the gas-phase protolysis InHF2 + H2 → InH2F + HF was studied in r2SCAN-D4//ωB97X-D3(BJ), where its Δ_rH(298 K) equals 52.6 kJ mol⁻¹.
Within RPBE//r2SCAN+rVV10, the etch reaction NiO(s) + 2 HCl(g) + 2 pyridine(g) → NiCl2(py)2(g) + H2O(g) (py = pyridine) of bulk NiO (Fm-3m) (remark: only r2SCAN+rVV10 has a lab check's verdict; a structure isn't fully relaxed; another spin state is close in energy) is found to have an overall reaction energy per removed atom of -1.85 eV.
An ordered monolayer of the phosphonic acid C6H7O3P (R-PO(OH)2 → RPO3H* + H*, R = phenyl, H* on a surface anion) on bare MgO(100) (3.79 molecules per nm², 2 per cell) was studied in rev-vdW-DF2 (remark: this kind of calculation missed its lab check; protons moved, so the layer isn't quite the equation's product; the molecules pull a cation off the surface, and may etch it), where its ML thickness (top atom of uncoated substrate to top atom of film, leaving out H) equals 7.2 Å.
Within PBEsol on r2SCAN geometries, Li migration by the vacancy mechanism in Ru2Al3 (I4/mmm) (on Al's site, paired with a vacancy of Al, rich limits set by the pure elements or spontaneous vacancies, ignoring other compounds) (remark: the same calculation in r2SCAN missed its lab check; an upper bound; diffusion in real samples may be far faster) is found to have an activation energy of diffusion with equilibrium vacancies, Ru-rich of 2.92 eV and an activation energy of diffusion with equilibrium vacancies, Al-rich of 4.04 eV.